We ran r2SCAN+rVV10 on a T-phase (P42/nmc) HfO2 (001) film with 2 layers of metal ions and vacuum on both sides (Miller indices referred to a 3.6 × 3.6 × 5.2 Å cell, 2 H2O adsorbed per 25 Å² surface cell on each side) (remark: not checked against measurements; it may have no barrier to the lower form; only metastable) and found that its energy measured from the monoclinic (P21/c) bulk and a reservoir of free H2O at 0 K is 135.7 meV per cation and its E − E_min (E_min: lowest energy found for this film) is 170 meV per cation.